Hf$_2$S$_5$SeZr, two-dimensional crystal
functional: PBEsol
ionization potential (IP): 6.1 eV

As$_2$S$_3$, two-dimensional crystal
functional: HSE06@PBE
ionization potential (IP): 6.3 eV

SSeSn, two-dimensional crystal
functional: HSEsol
remark: doubtful
ionization potential (IP): 7.0 eV

Ga$_3$Se$_4$Te$_2$Tl$_3$, two-dimensional crystal
functional: r²SCAN
remark: doubtful
ionization potential (IP): 6.0 eV

S$_2$W, two-dimensional crystal, +1% in-plane biaxial strain
functional: HSE06
ionization potential (IP): 6.3 eV

PbSe, two-dimensional crystal, keeping the SnSe lattice
functional: PBEsol
ionization potential (IP): 4.1 eV

GaInSSe, two-dimensional crystal, +1% in-plane biaxial strain
functional: HSE06@PBE
ionization potential (IP): 6.6 eV

MoTe$_2$, two-dimensional crystal
functional: PBEsol
ionization potential (IP): 4.9 eV

Bi$_2$S$_3$, two-dimensional crystal, +3.6% in-plane biaxial strain
functional: rSCAN
ionization potential (IP): 6.8 eV

Sb2S3, sheet, +4.8% uniaxial strain along a shortest lattice vector, other dimensions held
functional: PBE
ionization potential (IP): 5.9 eV

HfS$_2$Se$_2$Ti, two-dimensional crystal, uniaxial strain ε$_{xx}$ = +1.5%, x ∥ shortest lattice vector
functional: HSE06
ionization potential (IP): 6.1 eV

MoSSe, sheet, +4.8% biaxial strain in its plane
functional: r²SCAN
ionization potential (IP): 5.6 eV